Within LAK on r²SCAN geometries, an O atom (bonded to 3 In at 2.01 to 2.11 Å) in low-density a-InGaZnO4 (ρ = 4.75 g/cm³) (defect-free, quenched sample 6) (remark: such values missed their lab check; a learned potential made the glass) is found to have a C_Q(¹⁷O) of 4.58 MHz.